* A15 Mo₃Ir: DFT-HSE06 N(E) within ~0.4 eV of E_F 0.841 states/eV per atom
* Sc3Co2Pd [P4/mmm], neutral Sc-on-Co antisite, 24-atom cell: DFT-r2SCAN N(E) within ~0.4 eV of E_F 0.454 states/eV per atom, spin polarisation near the Fermi level 27.42 %, total magnetization of the cell 3.516 μB, largest on-site spin moment 1.286 μB
* Ba₃LaSr₄Zn₂ [Amm2]: vdW-DF-cx N(E) within ~0.4 eV of E_F 1.106 states/eV per atom
* Zr₅Ta₃C₄ [Cm]: DFT (LDA) N(E) within ~0.4 eV of E_F 0.579 states/eV per atom
* Ca₅TaN₄F₂ [Amm2], neutral nitrogen vacancy (4-fold site), simulation box of 36 atoms: DFT-HSE06 N(E) within ~0.4 eV of E_F 0.072 states/eV per atom
* Pd₃Nb₆S₁₇Br [Cm]: r2SCAN+D3(BJ) N(E) within ~0.4 eV of E_F 0.169 states/eV per atom
* HfTaSe₃Te [P3m1]: r2SCAN+D3(BJ) N(E) within ~0.4 eV of E_F 0.354 states/eV per atom
* omega-phase titanium, substitutional scandium (14-fold site), substitution level 1/36: BEEF-vdW N(E) within ~0.4 eV of E_F 1.183 states/eV per atom
* RuCo₂Cu [P4/mmm]: DFT-r2SCAN N(E) within ~0.4 eV of E_F 0.568 states/eV per atom, spin polarisation near the Fermi level -23.17 %, largest on-site spin moment 2.042 μB
* Y8Bi3SbTe4 [R-3m], S substituting for Te (site 1 of 2), 1 in 8: DFT-r2SCAN N(E) within ~0.4 eV of E_F 0.407 states/eV per atom
* 2H-niobium diselenide, chromium at the niobium position, substitution level 1/8: DFT-PBEsol (remark: doubtful: the run may have ended in a false, metastable or unconverged electronic or spin state) N(E) within ~0.4 eV of E_F 0.716 states/eV per atom, total magnetization of the cell 0.000 μB, largest on-site spin moment 0.000 μB
* Y₄TeSe₂ [R-3m], phosphorus at the selenium position, 12.5% P doping: DFT (LDA) N(E) within ~0.4 eV of E_F 0.652 states/eV per atom
* Hf₄Ir₃Zn [I4/mmm], neutral antisite hafnium on the zinc sublattice, simulation box of 32 atoms: MGGAC N(E) within ~0.4 eV of E_F 0.626 states/eV per atom
* Pt₂Ni₃ [R-3m], palladium at the platinum position, substitution level 1/14: DFT-PBEsol N(E) within ~0.4 eV of E_F 1.444 states/eV per atom, spin polarisation near the Fermi level -56.23 %, total magnetization of the cell 18.6 μB, largest on-site spin moment 0.781 μB
* In₂Al₂N₃Sb [Pm], carbon at the nitrogen position (site 3 of 6), substitution level 1/12: DFT-r2SCAN N(E) within ~0.4 eV of E_F 0.082 states/eV per atom
* Zr₆C₂N [P-31m], hafnium at the zirconium position, substitution level 1/18: GAM (remark: doubtful: the cells may differ in a second way, such as a distortion that only some of them made, so their differences needn't come from the stated change) N(E) within ~0.4 eV of E_F 0.743 states/eV per atom
* Sr₂Cu₃Ga₄Ge [P-4m2], indium at the germanium position, substitution level 1/4: WC N(E) within ~0.4 eV of E_F 0.393 states/eV per atom
* NiAs-type PtSn [P6₃/mmc], lutetium at the platinum position, substitution level 1/16: SCAN+rVV10 N(E) within ~0.4 eV of E_F 0.399 states/eV per atom
* ZrInSn [Cmcm]: GAM N(E) within ~0.4 eV of E_F 0.491 states/eV per atom
* CaPt3Al2 [P6/mmm], Sc substituting for Ca, 16.7% Sc: r2SCAN+SOC N(E) within ~0.4 eV of E_F 0.302 states/eV per atom
* Mg₄IrCu₃ [P4/mmm], neutral copper vacancy (site 1 of 3), simulation box of 32 atoms: r2SCAN-L N(E) within ~0.4 eV of E_F 0.376 states/eV per atom
* Hf2CSi [P63/mmc]: DFT-r2SCAN N(E) within ~0.4 eV of E_F 0.341 states/eV per atom
* Hf₇C₂N₅ [I4/mmm], molybdenum at the hafnium position (site 3 of 4), 14.3% Mo doping: DFT-PBEsol N(E) within ~0.4 eV of E_F 0.328 states/eV per atom
* Ba₂Pd₆BAs [R-3m], phosphorus at the boron position, substitution level 1/4: TM N(E) within ~0.4 eV of E_F 0.519 states/eV per atom